a mean-field microkinetic model on rev-vdW-DF2 (worse than guessing on published processes) run on thermal ALD cycle HfBr4 → purge → NH3 → purge → H2 → purge for HfN on the Hf/N-terminated (100) surface of HfN, doses: 10 Pa for 2 s then 100 Pa for 10 s then 100 Pa for 10 s, with 5 s purges (remark: this model missed its lab check; the model lacks some of a nitride's states, so a lack of growth may be false; no growth of HfN; that may be false, as this functional puts deposition too far uphill) finished: net Hf atom uptake per ALD cycle at 100 °C = 0.00 atoms/nm², net N atom uptake per ALD cycle at 100 °C = 0.010 atoms/nm², net Hf atom uptake per ALD cycle at 200 °C = 0.00 atoms/nm², net N atom uptake per ALD cycle at 200 °C = 0.00 atoms/nm², net Hf atom uptake per ALD cycle at 300 °C = 0.00 atoms/nm², net N atom uptake per ALD cycle at 300 °C = 0.00 atoms/nm²
a mean-field microkinetic model on optB88-vdW//rev-vdW-DF2 (worse than guessing on published processes) run on thermal ALD of HfSi on Si-terminated HfSi(210) (axes b < c < a) from Hf(N(CH3)2)3Cp, then Si2Cl6, then H2, doses: 10 Pa for 2 s then 100 Pa for 10 s then 100 Pa for 10 s, with 5 s purges (remark: this model missed its lab check; the model has no sink for the precursor's carbon, so any that stays limits growth; some by-products' volatility is assumed; no growth of HfSi, with solid C favoured; that may be false, as this functional puts deposition too far uphill) finished: net Hf atom uptake per ALD cycle at 100 °C = 0.00 atoms/nm², net Si atom uptake per ALD cycle at 100 °C = -0.0085 atoms/nm²